DFT results

compound; space group; case; functional; remark; result
monoclinic ordered PbSiSe1.5Te1.5; Cm, no. 8; -; vdW-DF-cx; doubtful: it includes the strain energy of another functional's geometry; energy of formation -0.14 eV per atom
trigonal O4 Sn1 Zr1; P-3m1, no. 164; -1.5% biaxial strain in the (0001) plane; PET-OMat-S+D3(BJ) (machine-learned potential); -; "energy relative to the unstrained cell 8.018 meV/atom; mean in-plane stress, positive in tension -6.247 GPa"